First-principles data

compound & symmetry & system & theory & result \\
\hline
AlB2-type MgB2 & P6/mmm & - & PW91 & resistivity times mean free path, ρλ (in the basal plane) 8.501 10⁻¹⁶ Ω m²; resistivity times mean free path, ρλ (along c) 10.62 10⁻¹⁶ Ω m² \\
In & I4/mmm & at 8 GPa & PBE+D4 & resistivity times mean free path, ρλ (in the basal plane) 6.298 10⁻¹⁶ Ω m²; resistivity times mean free path, ρλ (along c) 6.092 10⁻¹⁶ Ω m² \\
D022 VNi$_3$ & - & at 4 GPa & GGA-PBE & resistivity times mean free path, ρλ (in the basal plane) 11.80 10⁻¹⁶ Ω m²; resistivity times mean free path, ρλ (along c) 12.05 10⁻¹⁶ Ω m² \\
TaVN & P3m1 & - & GGA-PBE & resistivity times mean free path, ρλ (in the basal plane) 10.56 10⁻¹⁶ Ω m²; resistivity times mean free path, ρλ (along c) 9.458 10⁻¹⁶ Ω m² \\
NiMo & P4/mmm & - & revPBE & resistivity times mean free path, ρλ (in the basal plane) 5.031 10⁻¹⁶ Ω m²; resistivity times mean free path, ρλ (along c) 7.531 10⁻¹⁶ Ω m² \\
NiAs-type AuSn & - & at 1 GPa & GGA-PBEsol & resistivity times mean free path, ρλ (in the basal plane) 10.34 10⁻¹⁶ Ω m²; resistivity times mean free path, ρλ (along c) 11.95 10⁻¹⁶ Ω m² \\
Cu$_2$SnAg & P$\bar{6}$m2 & - & GGA-PBE & resistivity times mean free path, ρλ (in the basal plane) 8.220 10⁻¹⁶ Ω m²; resistivity times mean free path, ρλ (along c) 8.251 10⁻¹⁶ Ω m² \\
hexagonal close-packed Y & - & at 8 GPa & GGA-PBE & resistivity times mean free path, ρλ (in the basal plane) 11.98 10⁻¹⁶ Ω m²; resistivity times mean free path, ρλ (along c) 5.435 10⁻¹⁶ Ω m² \\
AgCuAl2 & R3m & - & GGA-PBE & resistivity times mean free path, ρλ (in the basal plane) 9.140 10⁻¹⁶ Ω m²; resistivity times mean free path, ρλ (along c) 9.931 10⁻¹⁶ Ω m² \\
TiAlCu$_2$ & P4mm & with the lattice vectors of TiCoCu$_2$ & GGA-PBEsol & resistivity times mean free path, ρλ (in the basal plane) 10.50 10⁻¹⁶ Ω m²; resistivity times mean free path, ρλ (along c) 14.82 10⁻¹⁶ Ω m² \\
MnFe$_2$Co & P3m1 & - & GGA-PBEsol & resistivity times mean free path, ρλ (in the basal plane) 4.652 10⁻¹⁶ Ω m²; resistivity times mean free path, ρλ (along c) 4.604 10⁻¹⁶ Ω m² \\
NiAs-type IrSn & - & - & GGA-PBEsol & resistivity times mean free path, ρλ (in the basal plane) 9.953 10⁻¹⁶ Ω m²; resistivity times mean free path, ρλ (along c) 14.72 10⁻¹⁶ Ω m² \\
WC-type MoC & - & at 3 GPa & GGA-PBE & resistivity times mean free path, ρλ (in the basal plane) 15.48 10⁻¹⁶ Ω m²; resistivity times mean free path, ρλ (along c) 18.90 10⁻¹⁶ Ω m² \\
NbMoCSi & P3m1 & - & GGA-PBEsol & resistivity times mean free path, ρλ (in the basal plane) 12.31 10⁻¹⁶ Ω m²; resistivity times mean free path, ρλ (along c) 11.33 10⁻¹⁶ Ω m² \\
Ti$_2$CuAl & P4/mmm & with the lattice vectors of Pt$_2$CuAl & GGA-PBE & resistivity times mean free path, ρλ (in the basal plane) 8.667 10⁻¹⁶ Ω m²; resistivity times mean free path, ρλ (along c) 15.36 10⁻¹⁶ Ω m² \\
IrCuAl$_2$ & P3m1 & - & GGA-PBEsol & resistivity times mean free path, ρλ (in the basal plane) 8.938 10⁻¹⁶ Ω m²; resistivity times mean free path, ρλ (along c) 9.106 10⁻¹⁶ Ω m² \\
Al & I4$_1$/amd & - & GGA-PBE & resistivity times mean free path, ρλ (in the basal plane) 5.099 10⁻¹⁶ Ω m²; resistivity times mean free path, ρλ (along c) 4.321 10⁻¹⁶ Ω m² \\
PtCu$_3$ & R$\bar{3}$m & - & GGA-PBEsol & resistivity times mean free path, ρλ (in the basal plane) 7.207 10⁻¹⁶ Ω m²; resistivity times mean free path, ρλ (along c) 11.10 10⁻¹⁶ Ω m² \\
NbAlN2 & P3m1 & on the lattice of WAlN2 & GGA-PBE & resistivity times mean free path, ρλ (in the basal plane) 15.91 10⁻¹⁶ Ω m²; resistivity times mean free path, ρλ (along c) 12.74 10⁻¹⁶ Ω m² \\
Ta2B & P-3m1 & on the lattice of Ta2C & GGA-PBEsol & resistivity times mean free path, ρλ (in the basal plane) 7.739 10⁻¹⁶ Ω m²; resistivity times mean free path, ρλ (along c) 12.63 10⁻¹⁶ Ω m² \\
YAg$_2$B$_2$C & I4/mmm & - & GGA-PBEsol & resistivity times mean free path, ρλ (in the basal plane) 13.66 10⁻¹⁶ Ω m²; resistivity times mean free path, ρλ (along c) 16.77 10⁻¹⁶ Ω m²; Poisson's ratio (Hill average) 0.339; longitudinal speed of sound in a polycrystal 5.608 km/s; transverse speed of sound in a polycrystal 2.766 km/s; elastic Debye temperature 389.9 K \\